Calculated properties

## monoclinic intermetallic Y3Ag3Ga8 in #12
r2SCAN meta-GGA results
cell parameter a: 13.61 Å
lattice constant b: 9.503 Å
c-axis lattice parameter: 4.282 Å

## TaIrO4 in C2/m
HSE06 hybrid DFT results
minimum nearest-neighbour distance: 1.781 Å

## Cu2HgSnS4 in I-42m, Ga substituting for Sn, 1 in 4
r2SCAN meta-GGA results
substitution energy E_sub: -0.78 eV

## Y3CuO6 in P-1, (110) surface, 5.8 Å film
r2SCAN+D3(BJ) results
remark: doubtful: it includes the strain energy of another functional's geometry
surface energy: 1.18 J/m²

## hexagonal intermetallic CaCu2Zn3 in #191, neutral Cu monovacancy (V(Cu)), 36-atom cell, from the pure elements
WC results
remark: doubtful: it includes the strain energy of another functional's geometry
formation energy: 1.21 eV

## tetragonal chromium nitride (Cr8N) in #136, (100) slab, 16.5 Å film
OFR2 results
D(E) averaged from about 0.2 eV below to about 0.2 eV above EF: 0.941 states/eV per atom

## orthorhombic intermetallic TaPt2 in #71, neutral Pt monovacancy (V(Pt)), 27-atom cell
TM results
D(E) averaged from about 0.4 eV below to about 0.4 eV above EF: 0.547 states/eV per atom

## tetragonal intermetallic VRh2Ga in #123, (110) slab, 7.9 Å film
r2SCAN+SOC results
surface energy: 2.12 J/m²

## akimotoite (magnesium metasilicate) in #148, Re-for-Mg substitution (Re(Mg)), 1 in 14
r2SCAN meta-GGA results
computed maximum bandgap in the neighbourhood of the Fermi energy: 3.501 eV
computed electronic gap between occupied and empty levels: 0.905 eV
measured: undoped MgSiO3 (enstatite, Pbca): band gap 8.8 eV (300 K, normal-incidence specular reflectance)

## UReB4 in Cmmm, (010) surface, 9.3 Å film
r2SCAN meta-GGA results
surface energy: 2.78 J/m²

## hexagonal titanium tungsten molybdenum telluride (Ti2WMoTe8) in #187, neutral antisite Te on the W sublattice (Te(W)), 48-atom cell
r2SCAN+rVV10 results
D(E) averaged from about 0.4 eV below to about 0.4 eV above EF: 0.415 states/eV per atom

## hexagonal titanium tungsten aluminum carbide (Ti2W2AlC3) in #187
HSE06 hybrid DFT results
D(E) averaged from about 0.4 eV below to about 0.4 eV above EF: 0.388 states/eV per atom

## tetragonal La2SrS2F4 in #139, Te-for-S substitution (Te(S)), 1 in 8
HSE06 hybrid DFT results
computed maximum bandgap in the neighbourhood of the Fermi energy: 2.357 eV
computed electronic gap between occupied and empty levels: 2.357 eV

## monoclinic HgCd4S4Se in #8, (010) slab, 4.2 Å film
r2SCAN meta-GGA results
E_vac − E_VBM: 6.05 eV

## Y2RhGa3 in P63/mmc, (10-10) surface, 9.4 Å film
DFT (PBEsol) results
D(E) averaged from about 0.2 eV below to about 0.2 eV above EF: 0.502 states/eV per atom

## Ni3Te2Se4 in C2/m, (110) surface, 10.8 Å film
DFT (PBEsol) results
surface energy: 0.86 J/m²